Simulation summary

DFT-HSE06 gives a substitutional Re impurity at the Zn site in ZnO (charge +3, spin 1, about C3v symmetry, nucleus: Zn with 4 O at 1.90 to 2.23 Å, 3.11 Å from the atom with the most spin, mean of 3 alike) (remark: the isotropic part lacks core polarization) an isotropic ⁶⁷Zn hyperfine coupling a of 9.97 MHz and an axial ⁶⁷Zn hyperfine coupling b (A∥ = a + 2b) of 0.34 MHz.